compound, symmetry, functional, remark, result
Mg(0001) on top of HfC(110), -, r2SCAN+rVV10, -, interface spacing 2.09 angstrom
"BaZrN2(001) on NaBr(100), coincidence cell 2", -, r2SCAN+rVV10 with HSE06 band edges, -, valence band discontinuity ΔEv (positive if higher in BaZrN2) 3.53 eV; conduction band discontinuity ΔEc (positive if higher in BaZrN2) 0.178 eV
"InxAl1−xAs (x = 0.5)/InAs heterostructure, coherently strained to (001)-oriented InP", -, HSE06 + spin-orbit coupling, -, conduction band discontinuity ΔEc (positive if higher in InAs) -0.693 eV; valence band discontinuity ΔEv (positive if higher in In0.5Al0.5As) -0.418 eV; calculated band gap Eg of In0.5Al0.5As 1.43 eV; calculated band gap Eg of InAs 0.319 eV
SrHg(110) on hexagonal BN(0001), -, r2SCAN+rVV10, -, minimum atom–atom distance between film and substrate 3.37 angstrom; interface dipole 1.08 eV
SrCu2O2, I41/amd, DFT-r2SCAN, -, ε_misfit on Si(001) (best match with symmetry retained) 0.3 %; smallest commensurate supercell area on Si(001) with at most 2% strain 30 Å²; in-plane strain for the best simple symmetry-conserving match to the silicon (001) substrate 0.3 %; in-plane strain for the best simple epitaxial match to the silicon (001) substrate 0.3 %
interface between CoSi and InAlAs2(001), -, DFT-r2SCAN, -, interface energy E_int 1.93 J m-2
AlInN2(100) [wurtzite (11-20)] on Sb2Se3(100), -, r2SCAN+rVV10 with HSE06 band edges, -, valence band discontinuity ΔEv (positive if higher in AlInN2) -0.982 eV; conduction band discontinuity ΔEc (positive if higher in AlInN2) 0.192 eV
cubic strontium niobium oxide (Sr2Nb2O7), "Fd-3m, #227", DFT-r2SCAN, -, E_form -3.13 eV/atom
FeSi(110) on Rb2S3(100), -, r2SCAN+rVV10 with HSE06 band edges, -, valence band discontinuity ΔEv (positive if higher in FeSi) 0.268 eV; conduction band discontinuity ΔEc (positive if higher in FeSi) -0.671 eV
cubic ZrO2(111) on SrO(100), -, r2SCAN+rVV10, -, work per unit area to separate the interface into two free surfaces 0.441 J m-2; minimum atom–atom distance between film and substrate 2.81 angstrom; interface dipole 0.403 eV
Sc3Ga4, Immm, DFT-r2SCAN, -, mass density 5.26 g/cm³; ΔE vs. competing phases 28 meV atom⁻¹; atomisation energy per atom 3.99 eV/atom; density of states at the Fermi level 0.48 per eV per atom
CaTe(100) on TiO2(100) [P4_2/mnm], -, r2SCAN+rVV10 with HSE06 band edges, -, valence band discontinuity ΔEv (positive if higher in CaTe) 2.92 eV; conduction band discontinuity ΔEc (positive if higher in CaTe) 1.57 eV
"La3TaO7(110) on BeTe(111)B, coincidence cell 2", -, r2SCAN+rVV10 with HSE06 band edges, -, valence band discontinuity ΔEv (positive if higher in La3TaO7) -2.64 eV; conduction band discontinuity ΔEc (positive if higher in La3TaO7) -0.0916 eV
Pm-3m FeCo(110) on F-43m AlP(110), -, r2SCAN+rVV10 with HSE06 band edges, this method failed a lab check: a barrier's change between two metals on one substrate, electron barrier height 0.525 eV; hole barrier height 1.74 eV
GaSe(0001) [P6_3/mmc] on MgTiO3(0001), -, r2SCAN+rVV10 with HSE06 band edges, -, valence band discontinuity ΔEv (positive if higher in GaSe) 1.57 eV; conduction band discontinuity ΔEc (positive if higher in GaSe) -1.91 eV
Pm-3n Nb3Pt(110) on C2/c LiTa3O8(110), -, r2SCAN+rVV10, -, minimum atom–atom distance between film and substrate 2.08 angstrom; interface dipole -1.15 eV